Computed values

CsBi2Br7 (P-1), neutral Br vacancy (site 4 of 7), 40-atom cell; r2SCAN; total magnetization of the cell: 1 Bohr magnetons; largest atomic spin magnetic moment: 0.251 Bohr magnetons
Ba3PdSn3 (P-1), neutral H interstitial, 28-atom cell; PBEsol; largest host-atom relaxation distance: 0.220 Å
NbFe2In (Fm-3m), (110) surface, 4.3 Å film; LDA (remark: doubtful); work function φ: 4.31 eV
(10-10)-oriented rhombohedral Sc4PtCu2Ga surface (R-3m), 5.3 Å slab; HSE06; theoretical energy gap: 0.00 eV
rhombohedral Ca3Ir2Ga (R-3c), lithium-on-gallium substitution, 1 out of 4; HSE06; electronic density of states near the Fermi level (within about 0.4 eV): 0.391 states/eV per atom
tetragonal SrCaRh2Ge2 (P4mm), tantalum-on-calcium substitution, 1 out of 4; MS0; electronic density of states near the Fermi level (within about 0.4 eV): 0.480 states/eV per atom
triclinic Ba2MnAs2O8 (P-1); r2SCAN; largest atomic spin magnetic moment: 4.304 Bohr magnetons
(0001)-oriented rhombohedral Ti8Ta6Al surface (R-3), 11.2 Å slab; r2SCAN; surface energy γ: 2.11 J/m2
FeSi2 (Cmce), Na substituting for Si (site 1 of 2), 1 in 16; LDA (remark: doubtful); total magnetization of the cell: 0.001 Bohr magnetons; largest atomic spin magnetic moment: 0.001 Bohr magnetons
rhombohedral InGaSTe (R3m); rVV10; single-crystal elastic constant C13: 13.72 GPa; single-crystal elastic constant C33: 40.29 GPa; single-crystal elastic constant C44: 8.27 GPa; ν_VRH: 0.284
orthorhombic W2RuCuAl4 (Pmm2), zinc-on-aluminum substitution (next to 6 Al, 2 Cu and 4 W), 1 out of 16; r2SCAN (remark: doubtful: the cells may differ in a second way, such as a distortion that only some of them made, so their differences needn't come from the stated change); electronic density of states near the Fermi level (within about 0.4 eV): 0.487 states/eV per atom
Sn5S6 (C2/m), (010) surface, 11.2 Å film; HSE06; theoretical energy gap: 1.16 eV